DFT results

Calculations on a metal with a share of the trapped electrons at an O vacancy (charge 0) in a-In–Ga–Zn–O with cation ratio In:Ga:Zn = 3:1:1 with r2SCAN ΔSCF (remark: not checked against measurements; a learned potential made the glass; some sites may ionize in a larger cell; some sites aren't minima in HSE06; some sites include a lasting rearrangement of the glass) yield a site-averaged In 3d CLS in 5-fold oxygen coordination (8 sites, site BE minus mean In BE in the defect-free film) of -0.34 eV.